We ran PBE+D3(BJ) on a 2D sheet of PtHfS₄ (C2/m) (2 layers) and found that its computed band gap is 0.87 eV. We ran HSE06@PBE on the (10-10) surface of 4H-ZnSe (P63mc) (10.3 Å film) and found that its computed band gap is 2.41 eV. In experiments on bulk ZnSe (cubic, F-43m), the band gap is 2.67 eV (300 K).